DFT results

r2SCAN molecular dynamics run on 2×1-reconstructed Si0.5Ge0.5(100) with one H on each dimer atom, modified by adding O at 13.1 per nm², recoil ejection of SiO2(OH)2 from the surface, kick along the outward normal to the group SiO2(OH)2 as a whole with ligands that it shared with its neighbours, which has 1 O-Ge and 1 O-Si bonds to the surface and whose Si lies 1.80 Å below the highest atom, 1.22 nm² cell at 0 K, one trajectory after a recoil of 12.43 eV, the departing fragment being the kicked atoms with any ligands that hung on them, less any that have broken away (remark: may be off, as the trajectory didn't conserve energy well) finished: magnetic moment within the departing fragment's atomic spheres (at 184.32 fs) = 0.00 μB
r2SCAN molecular dynamics run on amorphous HfO2 (6.7 OH per nm²) after substitution of F for OH at 5.0 per nm², recoil ejection of HfF from the surface, outward-normal kick to the whole HfF group incl. shared ligands, 5 Hf-O and 1 F-Hf bonds to the surface, Hf 4.36 Å below the highest atom, 1.19 nm² cell, 0 K, one trajectory, 26.71 eV recoil, departing fragment = kicked atoms plus ligands that stayed on them, minus any that broke away (remark: may be off, as the trajectory didn't conserve energy well; a learned potential made the glass) finished: magnetic moment within the departing fragment's atomic spheres (at 10.3 fs) = 0.00 μB, magnetic moment within the departing fragment's atomic spheres (at 20.8 fs) = 0.00 μB, magnetic moment within the departing fragment's atomic spheres (at 32.8 fs) = 0.00 μB, magnetic moment within the departing fragment's atomic spheres (at 44.8 fs) = 0.00 μB, magnetic moment within the departing fragment's atomic spheres (at 58.3 fs) = 0.00 μB, magnetic moment within the departing fragment's atomic spheres (at 76.3 fs) = 0.00 μB
r2SCAN molecular dynamics run on clean Al(111) + 14.5 Cl/nm², recoil ejection of Al2Cl6 from the surface, kick along the outward normal to the group Al2Cl6 as a whole, which has 1 Al-Cl bond to the surface and whose Al lies 1.21 Å below the highest atom, 0.83 nm² cell at 0 K, one trajectory after a recoil of 4.544 eV, the departing fragment being the kicked atoms with any ligands that hung on them, less any that have broken away (remark: the fragment may still share charge with the slab where its flight was stopped) finished: magnetic moment within the departing fragment's atomic spheres (at 268.88 fs) = 0.00 μB, magnetic moment within the departing fragment's atomic spheres (at 315.63 fs) = 0.00 μB, magnetic moment within the departing fragment's atomic spheres (at 366.27 fs) = 0.00 μB
r2SCAN molecular dynamics run on non-crystalline Si3N4 with NH2 and NH, rearranged, then with added HCl at an areal density of 0.9 nm⁻², recoil ejection of SiCl from the surface, 31.97 eV kick of the SiCl group as a whole away from the surface along its normal, attached through 3 Si-N bonds, Si 2.31 Å below the topmost atom, 1.16 nm² cell at 0 K, one trajectory, fragment = kicked atoms with any co-departing ligands, minus dropped ones (remark: a learned potential made the glass) finished: magnetic moment within the departing fragment's atomic spheres (at 44.96 fs) = 0.07 μB, magnetic moment within the departing fragment's atomic spheres (at 52.57 fs) = 0.08 μB
r2SCAN molecular dynamics run on fluorinated anatase TiO2(001), with 4.7 terminal F per nm², recoil ejection of TiF from the surface, 15.42 eV kick of the TiF group as a whole away from the surface along its normal, attached through 4 Ti-O bonds, Ti 1.45 Å below the topmost atom, 1.28 nm² cell at 0 K, one trajectory, fragment = kicked atoms with any co-departing ligands, minus dropped ones finished: magnetic moment within the departing fragment's atomic spheres (at 8.05 fs) = 0.00 μB, magnetic moment within the departing fragment's atomic spheres (at 16.15 fs) = 0.00 μB, magnetic moment within the departing fragment's atomic spheres (at 26 fs) = 0.00 μB, magnetic moment within the departing fragment's atomic spheres (at 37.24 fs) = 0.00 μB, magnetic moment within the departing fragment's atomic spheres (at 53.52 fs) = 0.00 μB, magnetic moment within the departing fragment's atomic spheres (at 74.21 fs) = 0.00 μB
r2SCAN molecular dynamics run on F-modified α-Al2O3(0001) (O → 2 F, 5.1 nm⁻², from the bare surface), recoil ejection of AlF from the surface, outward-normal kick to AlF (2× Al-O, 2× Al-F surface bonds, Al at −1.15 Å relative to the highest atom), 1.37 nm² cell area, 0 K, one trajectory, 7.644 eV recoil, fragment comprising the kicked atoms and ligands that remained bound to them, less any that dissociated (remark: may be off, as the trajectory didn't conserve energy well) finished: magnetic moment within the departing fragment's atomic spheres (at 9.29 fs) = 0.00 μB, magnetic moment within the departing fragment's atomic spheres (at 21.17 fs) = 0.00 μB, magnetic moment within the departing fragment's atomic spheres (at 35.74 fs) = 0.00 μB, magnetic moment within the departing fragment's atomic spheres (at 63.8 fs) = 0.00 μB, magnetic moment within the departing fragment's atomic spheres (at 102.75 fs) = 0.00 μB, magnetic moment within the departing fragment's atomic spheres (at 141.75 fs) = 0.00 μB